Calculated properties

PBEsol predicts that RuB$_2$ [Pmmn] (remark: doubtful: it includes the strain energy of another functional's geometry) has an energy of formation of -0.32 eV per atom.